{"compound": "ordered GaP0.125As0.875", "space_group": "Fmm2", "system": "Te_{As} center (site 1 of 3), 1 in 21", "method": "r2SCAN", "unit-cell parameter a [Å]": 8.041, "unit cell dimension b [Å]": 16.04, "c lattice constant [Å]": 11.35, "⟨d⟩ from the doped site to its 4 NNs [Å]": 2.697, "per-atom volume change ΔV/V0 [%]": 2.124}
{"compound": "LaCrCl2F4", "space_group": "I4/mmm", "method": "HSE06", "max. atomic spin moment ms [Bohr magnetons]": 2.580}
{"compound": "Cu5YLa4(110) surface", "space_group": "P4/mmm", "system": "10.0 Å film", "method": "r2SCAN", "electronic density of states near the Fermi level (within about 0.2 eV) [states/eV per atom]": 0.919}
{"compound": "ZnCu5Pt2", "space_group": "Pbam", "system": "Mn_{Cu} center (site 3 of 3), 1 in 20", "method": "HLE17", "electronic density of states near the Fermi level (within about 0.4 eV) [states/eV per atom]": 0.223, "spin polarisation near the Fermi level [%]": -9.35, "total magnetic moment per cell [Bohr magnetons]": 4.557, "max. atomic spin moment ms [Bohr magnetons]": 4.181}
{"compound": "WTa(311) surface", "space_group": "Fd-3m", "system": "5.8 Å film", "method": "r2SCAN+rVV10", "work function φ [eV]": 4.07}
{"compound": "NiSrF6(11-20) surface", "space_group": "R-3m", "system": "10.7 Å film", "method": "PET-OMAD-S (machine-learned potential)", "surface energy [J/m^2]": 0.20}
{"compound": "BaLi2As2", "space_group": "I4/mmm", "system": "Ca_{Li} center, 1 in 18", "method": "r2SCAN", "unit-cell parameter a [Å]": 4.561, "c lattice constant [Å]": 10.85, "⟨d⟩ from the doped site to its 4 NNs [Å]": 2.805, "per-atom volume change ΔV/V0 [%]": 2.343}
{"compound": "Ni5CuTe8", "space_group": "I-4m2", "method": "r2SCAN+rVV10", "electronic density of states near the Fermi level (within about 0.4 eV) [states/eV per atom]": 0.593}